CdZn5SSe5 [Pm, #6] was studied in r2SCAN, where its hole conductivity effective mass (directional harmonic mean) equals 0.325 m₀.

Sc3Al4Ge2 [P-62m] was studied in SevenNet-l3i5 (machine-learned potential), where its atomic volume equals 18.1 Å^3/atom.

Within HSE06+D3(BJ), Hf3S2Se2Te2 [P3m1] (-2.25% biaxial strain in the (0001) plane) is found to have an atomic volume of 23.5 Å^3/atom.

Within rev-vdW-DF2, YNi2Si2 [I4/mmm, #139] (biaxially strained by +2% in the (110) plane) is found to have a density of states within about 0.2 eV of the Fermi energy of 0.662 states/eV per atom, a strain energy per atom of 8.274 meV/atom and an average in-plane stress (tensile positive) of 4.320 GPa.